Calculated properties

1. rubidium silver carbide RbAgC<sub>2</sub> (P4/mmm), (110)-oriented surface, 9.5 Å thick film: r2SCAN electron affinity (EA) 2.28 eV
2. intermetallic YPt<sub>2</sub>Sn(10-10) surface (P6<sub>3</sub>/mmc), 11.7 Å thick film: HISS computed band gap 0.00 eV